Computed values

With DFT-r2SCAN, we obtain for Ba2GdWO6 in Fm-3m (remark: the magnetic order is undecided) a magnetization M of 0.80 μB per atom.

With DFT-r2SCAN, we obtain for ScTiN in Pmc21 a magnetization M of 0.00 μB per atom.

Calculations on Cr4SiS8 in F-43m with DFT-r2SCAN yield a magnetization M of 0.00 μB per atom.

With DFT-r2SCAN, we obtain for La3Ga4Ge4 in P2/m a magnetization M of 0.00 μB per atom.

With DFT-r2SCAN, we obtain for SrCu2As2 in C2/m a magnetization M of 0.00 μB per atom.

Calculations on BaAl2O(BO3)2 in R32 with r2SCAN0 yield a magnetization M of 0.00 μB per atom.

With DFT-PBEsol, we obtain for YCu2Ge2 in I4/mmm a magnetization M of 0.00 μB per atom.

With optB86b-vdW, we obtain for InGeSe in R-3m a magnetization M of 0.00 μB per atom.

With DFT-r2SCAN, we obtain for PdSi64 in P-43m a magnetization M of 0.00 μB per atom.

Calculations on BaLa2O4 in Fd-3m with DFT-HSE06 yield a magnetization M of 0.00 μB per atom.

With DFT-r2SCAN, we obtain for CaLaSn2 in Amm2 a magnetization M of 0.00 μB per atom.

With DFT-r2SCAN, we obtain for Zr2Te3 in C2/m a magnetization M of 0.00 μB per atom.

Calculations on Sr9Sn3N2 in P-3m1 with DFT-r2SCAN yield a magnetization M of 0.06 μB per atom.

Calculations on Na2ZnS2 in Ibam with DFT-HSE06 yield a magnetization M of 0.00 μB per atom.

With DFT-r2SCAN, we obtain for ordered Sn0.875Ge0.125O2 in Immm a magnetization M of 0.00 μB per atom.

With DFT-r2SCAN, we obtain for ScAl2Ge in I4/mmm a magnetization M of 0.00 μB per atom.

Calculations on Ag3PSe4 in Pmn21 with DFT-HSE06 yield a magnetization M of 0.00 μB per atom.

Calculations on ErFe2B2 in I4/mmm with DFT-r2SCAN (remark: 4f moments left out) yield a magnetization M of 0.64 μB per atom.

Calculations on Cs2Te3 in Cmc21 with HSEsol yield a magnetization M of 0.00 μB per atom.

With DFT-r2SCAN, we obtain for Ba2UN3 in Cmme a magnetization M of 0.00 μB per atom.

Calculations on Ti6C5 in P-3m1 with DFT-r2SCAN (remark: the magnetic order is undecided) yield a magnetization M of 0.00 μB per atom.

With r2SCAN+rVV10, we obtain for Y3ZrF in Pm-3m a magnetization M of 0.00 μB per atom.

With DFT-r2SCAN, we obtain for MnCo2Al4 in I4/mmm a magnetization M of 0.19 μB per atom.

With DFT-r2SCAN, we obtain for NbPt6Ga in P4/mmm a magnetization M of 0.00 μB per atom.

With r2SCAN+U, we obtain for Sr2MnZrO6 in Fm-3m a magnetization M of 0.00 μB per atom.

Calculations on Cr2GeSeO8 in Cmmm with r2SCAN+U yield a magnetization M of 0.00 μB per atom.

With r2SCAN+rVV10, we obtain for Bi2SeS2 in R-3m a magnetization M of 0.00 μB per atom.

Calculations on Mg2CdIn5 in Pbam with DFT-r2SCAN yield a magnetization M of 0.00 μB per atom.

Calculations on AgIn2AsTe2 in I-4m2 with DFT-HSE06 yield a magnetization M of 0.00 μB per atom.

With r2SCAN+rVV10, we obtain for CuGaTeS in I212121 a magnetization M of 0.00 μB per atom.

Calculations on Hf2FeAl3 in R-3m with DFT-r2SCAN yield a magnetization M of 0.31 μB per atom.

With DFT-r2SCAN, we obtain for Sm4PdO7 in P-1 (remark: 4f moments left out) a magnetization M of 0.00 μB per atom.